Simulation summary

Crystal  Symmetry  System  Functional  Surface energy σ [J m⁻²]
YHf$_{2}$B$_{6}$  P6/mmm  (20-21) surface plane  r2SCAN meta-GGA  2.9
La3VO6  Cmc21  (221) surface  r²SCAN+U  0.8
Ti$_{4}$N$_{3}$  Cmmm  (010) surface plane  r2SCAN meta-GGA  1.9
HgInGaS$_{4}$  I-4  (102) surface plane  r2SCAN meta-GGA  0.5
Rb2HgSe2  Ibam  (100) surface  r²SCAN+rVV10  0.3
SrB$_{6}$  Pm-3m  (100) surface plane  r2SCAN meta-GGA  2.7
SrYCuS$_{3}$  Pnma  (101) surface plane  r2SCAN meta-GGA  0.6
ScAuGe  P6$_{3}$mc  (20-23) surface plane  DFT (PBEsol)  1.4
Ag$_{2}$HfBr$_{6}$  R-3  (11-29) surface plane  r²SCAN+D4  0.2
Ni$_{3}$CoO$_{6}$  R-3  (01-18) surface plane  r2SCAN meta-GGA  1.4
ordered Mg$_{0.25}$Cd$_{0.75}$Se  Pmn2$_{1}$  (010) surface plane  r²SCAN+rVV10  0.5
Hg$_{3}$InI$_{4}$  Cmcm  (110) surface plane  r²SCAN+rVV10  0.2
Mn$_{2}$Ti$_{3}$O$_{8}$  C2/m  (40-1) surface plane  r2SCAN meta-GGA  0.9
CdI2-type SiS$_{2}$  -  (0001) surface plane  rev-vdW-DF2  0.2
Ti$_{4}$Cd$_{2}$N  Fd-3m  (110) surface plane  r2SCAN meta-GGA  1.4
baddeleyite-type TaON  -  (11-1) surface plane  DFT (PBEsol)  1.4
Lu$_{2}$PdO$_{4}$  Cmce  (311) surface plane  r2SCAN meta-GGA  1.4
Fe$_{7}$Ni$_{5}$  Cmmm  (041) surface plane  r2SCAN meta-GGA  2.5
KAu$_{31}$S$_{16}$  R-3m  (02-21) surface plane  r2SCAN meta-GGA  0.5
CdIBr  R3m  (11-20) surface plane  r²SCAN+rVV10  0.3
CaPd$_{2}$Cu$_{3}$  P6/mmm  (11-22) surface plane  r2SCAN meta-GGA  1.5
LaRuSiN  P4/nmm  (201) surface plane  r2SCAN meta-GGA  0.2
Hf$_{2}$ZrGe$_{2}$  P4/mbm  (111) surface plane  r2SCAN meta-GGA  1.9
RbAg3Cu4Al8Te16  I-4  (100) surface  r2SCAN meta-GGA  0.4
Hf$_{3}$InN  Cmcm  (130) surface plane  DFT (PBEsol)  1.9
Mg$_{2}$Sn$_{2}$As$_{3}$P  C2  (11-1) surface plane  r²SCAN+rVV10  0.8
LaGeSe$_{3}$  P2$_{1}$/c  (001) surface plane  r²SCAN+rVV10  0.6
Rh$_{5}$Te$_{8}$  P-3m1  (10-12) surface plane  r²SCAN+rVV10  0.7
Lu2Ru2O7  Fd-3m  (110) surface  r2SCAN meta-GGA  1.6
Ta$_{3}$B$_{4}$  Immm  (121) surface plane  r2SCAN meta-GGA  2.8
YSb$_{15}$Br$_{48}$  Cm  (31-1) surface plane  r²SCAN+rVV10  0.2
Ca$_{2}$BeP$_{2}$  Cmc2$_{1}$  (021) surface plane  r2SCAN meta-GGA  0.9